* In<sub>2</sub>Sc<sub>3</sub>P<sub>4</sub>N in Cm, monoclinic: PET-OMAD-S (machine-learned potential) Voigt–Reuss–Hill shear modulus 29.34 GPa, Young's modulus (Voigt–Reuss–Hill average) 78.72 GPa, largest normal-mode wavenumber at the simulation cell's Brillouin-zone center 486.7 cm⁻¹, ν (Hill average) 0.342, aggregate compressional wave velocity V<sub>P</sub> 5.185 km s⁻¹, S-wave velocity of the polycrystalline material 2.543 km s⁻¹
* InGa5P3Bi3 in P3m1: vdW-DF3-opt1 density of states within about 0.4 eV of the Fermi energy 0.193 states/eV per atom
* PtAg<sub>5</sub> in Cmmm, orthorhombic: EAM (force field) K<sub>0</sub> 119 GPa
* CaIn<sub>2</sub>PbI<sub>5</sub>Br in P1, triclinic: HSE (remark: doubtful) electron effective mass 0.75 mₑ
* ordered Mg<sub>0.25</sub>Zn<sub>1.75</sub>SO in Cm, monoclinic: r²SCAN largest normal-mode wavenumber at the simulation cell's Brillouin-zone center 559.1 cm⁻¹, alloy formation enthalpy from the P3m1 parent compounds MgZn<sub>7</sub>O<sub>8</sub> and MgZn<sub>7</sub>S<sub>8</sub> 74.82 meV per atom
* Ti<sub>2</sub>AlN in P6<sub>3</sub>/mmc, hexagonal: optB86b-vdW density of states within about 0.2 eV of the Fermi energy 0.472 states/eV per atom
* ordered CoPSe<sub>0.5</sub>S<sub>0.5</sub> in P2<sub>1</sub>, monoclinic: LDA+U K<sub>0</sub> 173 GPa
* ordered Sr<sub>3</sub>As<sub>1.5</sub>P<sub>0.5</sub> in Cm, monoclinic: r²SCAN (remark: doubtful: it relaxed to a cell whose proportions differ from the given one's by over 8%) electron effective mass 0.66 mₑ
* CoAu<sub>2</sub>CuSn<sub>2</sub> in Immm, orthorhombic: HSE (remark: not the ground state; doubtful) softest optical mode frequency at q = 0 (negative if unstable) 48.46 cm⁻¹
* AsSb<sub>3</sub>Se<sub>4</sub>Te<sub>2</sub> in R3m, rhombohedral: r²SCAN+rVV10 mass per unit volume 6.062 g/cm3, average nearest-neighbor distance 2.829 Å, lattice parameter a 4.056 Å, c-axis length 58.32 Å, mean bond length between the As site and its 6 nearest neighbours 2.835 Å
* Pb<sub>3</sub>Hg<sub>2</sub>S<sub>3</sub>Te<sub>2</sub> in R3m, rhombohedral: HSE theoretical smallest direct gap 1.037 eV
* barium fluorosilicate in Fm-3m, cubic: SevenNet-0 (machine-learned potential) Voigt–Reuss–Hill shear modulus 13.22 GPa, Young's modulus (Voigt–Reuss–Hill average) 35.65 GPa, elastic stiffness constant C<sub>11</sub> 94.28 GPa, elastic stiffness constant C<sub>12</sub> 11.64 GPa, elastic stiffness constant C<sub>44</sub> 4.61 GPa, ν (Hill average) 0.348
* Na<sub>3</sub>In<sub>2</sub>GaO<sub>6</sub> in C2/m, monoclinic, lattice parameters set to Ag<sub>3</sub>In<sub>2</sub>GaO<sub>6</sub> values: GGA-PBEsol theoretical smallest direct gap 1.094 eV
* K2TlAsF6 in R3: MS-PBEl E<sub>form</sub> -2.22 eV per atom
* Na2YSbSe4 in P2/m: r²SCAN (remark: doubtful) electron effective mass 0.25 mₑ
* AlB<sub>4</sub>N<sub>5</sub> in R3m, rhombohedral, at 5 gigapascals: GGA-PBEsol atomic volume 6.6 Å³ per atom
* Ga<sub>4</sub>BP<sub>4</sub>Sb in R3m, rhombohedral, at 6 gigapascals: PET-OMAD-S (machine-learned potential) softest optical mode frequency at q = 0 (negative if unstable) 30.57 cm⁻¹
* NaTbO2 in I41/amd, +0.5% biaxial strain in the (001) plane: PBEsol+SOC highest spin magnetic moment among all atomic sites 5.738 Bohr magnetons, maximum magnitude of the site-projected orbital moment 1.315 Bohr magnetons
* silver metaphosphate in C2/m, monoclinic, lattice parameters set to AgAsO<sub>3</sub> values: HISS+SOC theoretical VBM–CBM gap 3.19 eV
* Y2AsSe in Pmmn: LDA density of states within about 0.2 eV of the Fermi energy 0.279 states/eV per atom
* Ir<sub>3</sub>Pb<sub>2</sub>Al in P4/mmm, tetragonal: PET-OMAD-S (machine-learned potential) Voigt–Reuss–Hill shear modulus 26.70 GPa, Young's modulus (Voigt–Reuss–Hill average) 76.00 GPa, elastic stiffness constant C<sub>11</sub> 278.7 GPa, elastic stiffness constant C<sub>12</sub> 108.0 GPa, elastic stiffness constant C<sub>13</sub> 121.1 GPa, elastic stiffness constant C<sub>33</sub> 231.6 GPa
* Cs<sub>5</sub>AuS<sub>2</sub>Se in P4/mmm, tetragonal: HSE theoretical VBM–CBM gap 2.33 eV
* Hf<sub>3</sub>Ag in P4/mmm, tetragonal: LAK density of states within about 0.2 eV of the Fermi energy 0.800 states/eV per atom
* KInMoWO<sub>8</sub> in P3m1, trigonal: rMS-RPBEl E<sub>form</sub> -1.89 eV per atom
* CsKPdSi<sub>2</sub> in P-6m2, hexagonal: GGA-PBEsol softest optical mode frequency at q = 0 (negative if unstable) 25.22 cm⁻¹
* Mg<sub>2</sub>Pb<sub>3</sub>S<sub>5</sub> in R-3m, rhombohedral, -1% [1-100] uniaxial strain: r²SCAN+rVV10 theoretical smallest direct gap 1.240 eV
* Ca<sub>2</sub>GaSn in P4/mmm, tetragonal: r²SCAN density of states within about 0.2 eV of the Fermi energy 0.374 states/eV per atom, mean Fermi speed 8.435 10⁵ m/s
* LiNbS<sub>3</sub> in R3c, rhombohedral: HSE theoretical smallest direct gap 1.715 eV
* Ge<sub>2</sub>CN<sub>4</sub> in Aea2, orthorhombic: r²SCAN (remark: without LO-TO splitting) ω<sub>max</sub>(Γ) 2258 cm⁻¹
* ordered ScSi<sub>0.5</sub>Ge<sub>0.5</sub>Se<sub>3</sub> in R3, rhombohedral: optPBE-vdW E<sub>form</sub> -1.03 eV per atom
* Mg<sub>2</sub>AsPS<sub>6</sub> in R3, rhombohedral: rVV10 mass per unit volume 2.666 g/cm3, average nearest-neighbor distance 2.229 Å, lattice parameter a 6.194 Å, c-axis length 19.51 Å, mean bond length between the Mg site and its 6 nearest neighbours 2.652 Å
* In<sub>2</sub>BNP<sub>2</sub> in Cm, monoclinic, -0.75% [001] uniaxial strain: GGA-PBEsol density of states within about 0.2 eV of the Fermi energy 0.059 states/eV per atom, strain energy E<sub>s</sub> 0.307 meV per atom, uniaxial stress (tension positive) -0.827 GPa